Computed values

HSE06 on r2SCAN geometries run on a-InGaZnO4 model prepared by cooling at 270 K/ps, O atom (bonded to 2 In and 1 Ga; to 2 In, 1 Ga and 1 Zn without the defect; 3.06 Å from the defect) at an O vacancy (charge +2; the missing O was bonded to 1 In, 1 Ga and 1 Zn; nearest metals In at 2.6 Å, Zn at 2.7 Å, Zn at 2.8 Å, Ga at 2.9 Å and In at 3.1 Å) (remark: such values missed their lab check; a learned potential made the glass; includes a lasting rearrangement of the glass) finished: quadrupole coupling C_Q of ¹⁷O = 5.03 MHz